Compound; Case; Method; Remark; Surface stress along the 5.09 Å cell edge (tensile positive) [N/m]; Surface stress in the in-plane direction orthogonal to the 5.09 Å edge of the surface cell (positive values tensile) [N/m]; Surface shear stress magnitude along the 5.09 Å cell vector [N/m]
M-phase (P21/c) HfO2 (010) film with 6 layers of metal ions and vacuum on both sides; O → 2 F substitution, 1 per 26 Å² on each side; r2SCAN+rVV10; not checked against measurements; 0.70; 1.16; 1.81